Calculated properties

## GeSi15 (No. 38)
PBEsol results
mean electron mass: 0.26 electron masses

## Rb4SeS4 (No. 215)
LDA results
mean electron mass: 2.11 electron masses

## trigonal Se (P3221)
PBEsol+D3(BJ) results
mean electron mass: 0.08 electron masses

## GeSi3O8 (No. 12), -0.75% biaxial strain in the (100) plane
PBEsol results
mean electron mass: 0.45 electron masses

## Mg2PI (No. 156)
SCAN results
mean electron mass: 0.35 electron masses

## Hf2SnSiO8 (I-4m2)
LDA results
mean electron mass: 0.55 electron masses

## Mg2Zn3O5 (R3m), at 4 GPa
mBJ results
mean electron mass: 0.39 electron masses

## 24R-SiC, -0.75% uniaxial strain along [11-20]
GFN1-xTB (tight binding) results
remark: doubtful
mean electron mass: 0.59 electron masses
lab value: unstrained SiC (α, P63mc): electron mass = 0.6 m_e (averaged effective mass)

## zabuyelite (Li2CO3), -2.25% biaxial strain in the (100) plane
GLLB-SC results
mean electron mass: 2.76 electron masses

## AlIn2P2As (No. 44)
LDA results
mean electron mass: 0.08 electron masses

## ScYAl2O6 (Imm2)
r²SCAN results
mean electron mass: 1.46 electron masses

## Ga2InScO6 (No. 8), +2% biaxial strain in the (001) plane, other dimensions held
LDA results
mean electron mass: 0.24 electron masses

## NbVLi2O6 (No. 225)
rSCAN results
remark: doubtful
mean electron mass: 0.42 electron masses

## Y2ScAlO6 (I4/m)
r²SCAN results
mean electron mass: 0.80 electron masses

## PtO2, sheet
PBE results
mean electron mass: 1.56 electron masses

## alumotantite (TaAlO4), +1% biaxial strain in the (001) plane
mBJ results
remark: doubtful
mean electron mass: 1.09 electron masses